formula, system, functional, remark, molecular adsorption energy (negative if bound) [eV]
bare TiN(100), "bis(cyclopentadienyl)ruthenium adsorbed on a full inhibitor layer of ethanol (bound by EtOH → C2H5O* + ½ H2; 6.7 per nm²), less one molecule per cell,, 1.78 nm² cell", r²SCAN+rVV10, not checked against measurements; its electronic state is in doubt, -0.76